GAM gives MgCa3O4 (space group P-43m) (on the lattice of MgCd3O4) a lowest optical phonon at the zone centre (negative if imaginary) of 181.8 cm⁻¹. r2SCAN+D3(BJ) predicts that Pt3TeS2Se3 (space group Cm) (under uniaxial strain of -3% in the [010] direction) has a lattice constant a of 12.54 Å, a lattice constant b of 3.609 Å, a lattice constant c of 8.562 Å, a density of 8.818 g/cm³, a mean distance to the nearest neighbour of 2.467 Å and a shortest distance from S to its first shell of neighbours of 2.390 Å. r2SCAN gives InBiS2 (space group C2/m) (8 GPa) a density of states within about 0.4 eV of the Fermi level of 0.119 states/eV per atom and a highest zone-centre vibration of the computed cell of 371.0 cm⁻¹. r2SCAN-L gives LaLuZrGa2 (space group I-4m2) (8 GPa) a density of states within about 0.2 eV of the Fermi level of 0.955 states/eV per atom. PBEsol gives Ba2HgTe2F2 (space group P-4m2) (remark: doubtful) a mean electronic relative permittivity of 6.581 and a long-wavelength refractive index (mean over directions) of 2.565. SevenNet-0 (machine-learned potential) predicts that BaMgO2 (space group P3_121) has an energy of formation of -2.59 eV/atom. PBEsol gives TiMo2CN2 (space group P3m1) a transverse speed of sound in a polycrystal of 5.165 km/s and an elastic Debye temperature of 794.4 K. HSE06 gives PtPd2Al (space group P4/mmm) (remark: without LO-TO splitting) a top optical phonon of 231 cm-1.